First-principles data

- Ge1 Mg1 O8 P2 (#12): r2SCAN shortest P–O bond length 1.48 angstrom, shortest Ge–O bond length 1.83 angstrom, shortest Mg–O bond length 1.97 angstrom
- Al2 Sc1 Sn1 (#139): r2SCAN closest Al–Al contact distance 2.87 angstrom, shortest Sc–Sn bond length 2.87 angstrom
- La[B(OH)<sub>4</sub>](SO<sub>4</sub>)·H<sub>2</sub>O (#2): r²SCAN+rVV10 shortest H–O bond length 0.97 angstrom, shortest B–O bond length 1.46 angstrom, shortest S–O bond length 1.46 angstrom, shortest La–O bond length 2.46 angstrom
- Gd1 I4 Tl1 (#2): r²SCAN+rVV10 shortest Gd–I bond length 3.03 angstrom, shortest Tl–I bond length 3.41 angstrom